| Compound | Space group | System | Functional | Remark | Result | measured |
|---|---|---|---|---|---|---|
| diamond cubic silicon | Fd-3m, No. 227 | substitutional beryllium impurity, μ_tot(q = 0) = 0 μB, μ_tot(q = -1) = 1 μB | HISS | the spin is unsure; this method missed its lab check | transition level above valence band (0/-1) 0.14 eV; transition level below conduction band (0/-1) 1.28 eV | Si (Fd-3m): defect level above the valence band 0.42 eV (for Be, acceptor) |
| wurtzite indium nitride | P63mc, No. 186 | phosphorus interstitial | DD-RSH-CAM + a hydrogenic model with r²SCAN's band mass | an unsure finite-size correction; a lower state may be missing; this method missed its lab check | transition level above valence band (+4/+3) 0.60 eV; transition level below conduction band (+4/+3) 0.09 eV; transition level above valence band (+3/+2) 0.63 eV; transition level below conduction band (+3/+2) 0.05 eV; transition level above valence band (+2/+1) 0.66 eV; transition level below conduction band (+2/+1) 0.02 eV | - |
| Ti_Mo + H adatom pair in a suspended 2H-MoSe2 monolayer | - | - | dielectric-dependent range-separated hybrid r²SCAN | the same atoms are lower as another defect; such values missed their lab check | transition level above valence band (0/-1) 0.99 eV; transition level below conduction band (0/-1) 1.45 eV; transition level relative to the vacuum level (0/-1) -5.00 eV | - |
| 4H-silicon carbide | - | rhodium substituting for silicon, at the 2b Wyckoff position with 4 C nearest neighbours, average distance 1.89 Å | r²SCAN with HSE06 band edges | less sure for a partly filled d or f shell; the host's gap may be too narrow | transition level above valence band (+1/0) 1.76 eV; transition level below conduction band (+1/0) 1.38 eV; transition level above valence band (0/-1) 2.32 eV; transition level below conduction band (0/-1) 0.82 eV; transition level above valence band (-1/-2) 2.81 eV; transition level below conduction band (-1/-2) 0.33 eV | - |
| H on S's site in free-standing monolayer 1T-HfS2 | - | - | r²SCAN+rVV10 + spin-orbit coupling | a shallow level, mostly set by the cell's size; depends on the cell's size; such values missed their lab check | transition level above valence band (+1/0) 1.33 eV; transition level below conduction band (+1/0) 0.23 eV; transition level relative to the vacuum level (+1/0) -5.31 eV | - |
| zinc-blende aluminum arsenide | F-43m, No. 216 | titanium substituting for aluminum | G₀W₀@r²SCAN + r²SCAN relaxation energies | less sure for a partly filled d or f shell; not converged with the cell's size; not checked against measurements | transition level above valence band (+1/0) 1.21 eV | - |
| GeSi3 | P-4m2 | interstitial Ti, an ordered alloy | DD-RSH-CAM | not converged with the cell's size; a lower state may be missing; a less sure level; may be too deep; less sure for a partly filled d or f shell; this method missed its lab check | transition level above valence band (+1/0) 0.89 eV; transition level below conduction band (+1/0) 0.01 eV | - |
| hafnon (hafnium silicate) | - | vacant hafnium site adjacent to the hydrogen interstitial, lowest formation energy configuration for each q | r2SCAN meta-GGA | not checked against measurements | transition level above valence band (-1/-3) 0.98 eV; pressure coefficient of the transition level's height above the valence band (-1/-3) 15 meV/GPa; pressure coefficient of the transition level's depth below the conduction band (-1/-3) 9 meV/GPa | - |
| rutile tin dioxide | P42/mnm, No. 136 | nitrogen substituting for oxygen | DD-RSH-CAM | the host's gap may be too wide; this method missed its lab check | transition level above valence band (0/-1) 3.68 eV; transition level below conduction band (0/-1) 0.46 eV | - |
| Mo_W + H adatom pair in a suspended 2H-WS2 monolayer | - | - | r²SCAN+rVV10 | the same atoms are lower as another defect; such values missed their lab check | transition level above valence band (+1/0) 0.87 eV; transition level below conduction band (+1/0) 1.10 eV; transition level relative to the vacuum level (+1/0) -5.08 eV | - |
| extra ruthenium atom in amorphous hydrogenated silicon carbide (a-SiC:H) with H content of 42% | - | ground-state site in each structural model, averaged over models | HSE06 on r²SCAN geometries | not checked against measurements; the glass is a bond-switching model | transition level above valence band (+2/+1) 0.33 eV; transition level above valence band (+1/0) 0.42 eV; transition level above valence band (0/-1) 2.62 eV | - |
| WO3 | P21/c | interstitial Ti | DD-RSH-CAM | a lower state may be missing; a less sure level; less sure for a partly filled d or f shell; this method missed its lab check | transition level above valence band (+4/+3) 3.44 eV; transition level below conduction band (+4/+3) 0.45 eV | - |